Calculated properties

Task: estimate the DD-PBE0 on HSE06 geometries result for a nearest-neighbor Al_Ti–Ga_Ti pair in rutile titanium dioxide (charge -1, spin 1/2, about C1 symmetry, nucleus: Ti with 6 O at 1.82 to 2.19 Å, 2.19 Å from the atom with the most spin) (remark: this charge is never the stable one).
Answer: isotropic ⁴⁷Ti hyperfine coupling a 2.15 MHz, axial ⁴⁷Ti hyperfine coupling b (A∥ = a + 2b) -0.15 MHz, quadrupole coupling eQVzz/h of ⁴⁷Ti -14.0 MHz and net spin on the atom (in its Voronoi cell) -0.018 electrons